At the DFT (r2SCAN) level, SrHfS3 (#26) shows a NN Hf–S separation of 2.49 Å and a NN Sr–S separation of 3.06 Å.
According to r2SCAN+rVV10, Cs4Na2BiP (#187) has a NN Na–Bi separation of 3.24 Å, a NN Na–P separation of 3.24 Å, a NN Cs–Na separation of 3.74 Å and a minimum Cs–Cs interatomic distance of 3.75 Å.
According to r2SCAN+rVV10, Ge2SiSe4 (#14) has a NN Si–Se separation of 2.27 Å and a NN Ge–Se separation of 2.56 Å.
According to DFT (r2SCAN), Li3CmS3 (#148) has a NN Li–S separation of 2.44 Å and a dNN(Cm–S) of 2.79 Å.
According to DFT (r2SCAN), Sb2O5 (#15) has a NN Sb–O separation of 1.90 Å.
At the r2SCAN+rVV10 level, wurtzite HgS (#186) shows a NN Hg–S separation of 2.55 Å.
At the DFT (r2SCAN) level, Sr2Cu4GaSn3 (#115) shows a NN Cu–Ga separation of 2.61 Å, a NN Cu–Sn separation of 2.61 Å and a NN Sr–Sn separation of 3.40 Å.
At the r2SCAN+rVV10 level, Ag3SiTe4 (Pmn21) shows a NN Si–Te separation of 2.52 Å and a NN Ag–Te separation of 2.74 Å.
According to DFT (r2SCAN), YCu4Ga6 (#187) has a NN Cu–Ga separation of 2.46 Å and a NN Y–Ga separation of 3.12 Å.
At the r2SCAN+rVV10 level, BaRhSb2 (Cmcm) shows a NN Rh–Sb separation of 2.61 Å and a NN Ba–Sb separation of 3.58 Å.
At the DFT (r2SCAN) level, Mn2Ni9Sb (#123) shows a NN Mn–Ni separation of 2.49 Å, a minimum Ni–Ni interatomic distance of 2.49 Å and a NN Ni–Sb separation of 2.55 Å.
At the DFT (r2SCAN) level, Mo2O4(P2O7) (Pnma) shows a NN P–O separation of 1.48 Å and a NN Mo–O separation of 1.66 Å.